Simulation summary

Si, Co–Zn complex (Co_i–Zn_Si), charge 0, spin 1/2, about Cs symmetry, nucleus: Si with 4 Si at 2.36 to 2.39 Å and 1 Co at 2.84 Å, 2.84 Å from the atom with the most spin | r2SCAN on HSE06 geometries (remark: the ground state is unsure; may be spin-contaminated; the isotropic part lacks core polarization) | isotropic ²⁹Si hyperfine coupling a -19.9 MHz | axial ²⁹Si hyperfine coupling b (A∥ = a + 2b) -1.67 MHz